Simulation summary

formula	system	functional	remark	segregation energy from a substitutional site in bulk Cu (negative if bound) [eV]
Mn solute at the Σ9 (111)/(1̄1̄5)[11̄0] asymmetric tilt GB in fcc Cu	segregation site: most compressed Cu, boundary area per solute atom = 1.00 nm²	r²SCAN	this method missed its lab check	0.22